Formula  Functional  Remark  Result
step in which adsorbed CH₂CHCHCH₂O and adsorbed O react to give adsorbed CH₂CHCCH₂O and adsorbed OH on Ru(101̄5)  harmonic transition-state theory on r²SCAN+rVV10//rev-vdW-DF2  the same calculation in rev-vdW-DF2 missed its lab check on barriers  log10 of the forward rate constant in s⁻¹ (200 °C, per site at unit coverages) -6.1; log10 of the forward rate constant in s⁻¹ (300 °C, per site at unit coverages) -2.8; log10 of the forward rate constant in s⁻¹ (400 °C, per site at unit coverages) -0.4; log10 of the backward rate constant in s⁻¹ (300 °C, per site at unit coverages) -0.6
O-transfer step from adsorbed MoOI₃ to the Mo(110) surface, MoOI₃* → MoI₃* + O*  harmonic transition-state theory on optB88-vdW//rev-vdW-DF2  the same calculation in rev-vdW-DF2 missed its lab check on barriers; further bonds break past the saddle  log10 of the forward rate constant in s⁻¹ (200 °C) 11.9; log10 of the forward rate constant in s⁻¹ (300 °C) 12.0; log10 of the forward rate constant in s⁻¹ (400 °C) 12.1